According to G0W0@HSE06 with spin-orbit coupling, Hf1 Se1 (No. 62) (start: HSE06) has a classification margin from one-shot GW of 1.51 eV, a signed inversion gap at the G0W0 level (negative when bands are inverted) of 1.51 eV and a lasting inversion energy E_inv at the G_0W_0 level of 1.51 eV.